Calculated properties

1. near-interface N_O with added F in a-SiO2/a-InGaZnO4 (model 2), 1.5 Å from interface 1 on the amorphous InGaZnO4 side: HSE (remark: one site in one model; includes a wider rearrangement of the stack; not checked against measurements) fluorine binding energy with respect to interstitial F 7.0 Å into amorphous InGaZnO4 (positive = bound), Fermi level in the middle of the amorphous InGaZnO4 band gap 1.39 eV, energy to release F to an interstitial site 7.0 Å into amorphous InGaZnO4, Fermi level at the CBM of amorphous InGaZnO4 0.41 eV